Calculations on T′-La2CuO4 (I4/mmm) with HSE06 yield an optical dielectric constant of 4.75, an index of refraction (n) of 2.18, a birefringence Δn of 0.252, a reflectivity below the band gap of 0.138 and an αel of 13.3 Å³ per formula unit. When La2CuO4 (Cmce) is measured, the electronic permittivity is 5.

With HSE06, we obtain for triclinic AsS2 (#2) an optical dielectric constant of 7.15, an index of refraction (n) of 2.67, a birefringence Δn of 0.829, a reflectivity below the band gap of 0.208 and an αel of 11.6 Å³ per formula unit.

With r²SCAN and r²SCAN+rVV10, we obtain for monoclinic BrI3Pb3S (#11) an optical dielectric constant of 6.60, an ε0 − ε∞ of 15.8, an index of refraction (n) of 2.57, a birefringence Δn of 0.171, a reflectivity below the band gap of 0.193 and an αel of 43.3 Å³ per formula unit.

Calculations on cubic F6K2MoNa (#225) with r²SCAN+U and HSE06 (remark: has imaginary modes) yield an optical dielectric constant of 2.06, an index of refraction (n) of 1.44, a birefringence Δn of 0.000, a reflectivity below the band gap of 0.032, an αel of 9.57 Å³ per formula unit and a highest polar longitudinal optical phonon frequency of 566 cm-1.